Computed values

BaPbFe4O8 [P312] by r2SCAN+U → ΔE_f -1.79 eV atom⁻¹
high-temperature clinoenstatite (magnesium metasilicate) by HSE → ΔE_f -2.92 eV atom⁻¹; vs lab value: MgSiO3 (enstatite, Pbca): formation enthalpy = -1549 kJ/mol (298 K)
Cs2CrCl6 [Fm-3m] by r2SCAN+U+rVV10 → ΔE_f -1.69 eV atom⁻¹
Sc3Co4Ge4 [Immm] by r²SCAN → ΔE_f -0.58 eV atom⁻¹
RbMg4BiAs2 [P4/mmm] by r²SCAN → ΔE_f -0.65 eV atom⁻¹
CsBaCuC4 [R3m] by r²SCAN → ΔE_f 0.27 eV atom⁻¹
TlSbTe2 [C2/c] by r2SCAN+rVV10 → ΔE_f -0.19 eV atom⁻¹
Zr2VCo3 [R-3m] by r²SCAN → ΔE_f -0.21 eV atom⁻¹
Th2OSe3 [P-3m1] by r2SCAN+rVV10 → ΔE_f -2.44 eV atom⁻¹
GdZnAl [P6_3/mmc] by r²SCAN → ΔE_f -0.48 eV atom⁻¹
Rh2F13 [P-1] by r²SCAN → ΔE_f -1.28 eV atom⁻¹
Na2Si2O5 [C2] by HSE → ΔE_f -2.56 eV atom⁻¹; vs lab value: Na2Si2O5 (phase not stated): formation enthalpy = -2398 kJ/mol (298 K)